Calculated properties

Within LDA, an atomically thin sheet of SnGeBi3SbSe8 is found to have a mixing energy relative to isostructural SnGeBi4Se8 and SnGeSb4Se8 sheets of -0.590 meV atom⁻¹.
A sheet of SnGeBiSb3Se8 was studied in MACE-MPA-0 (machine-learned potential), where its mixing energy relative to isostructural SnGeBi4Se8 and SnGeSb4Se8 sheets equals 0.341 meV atom⁻¹.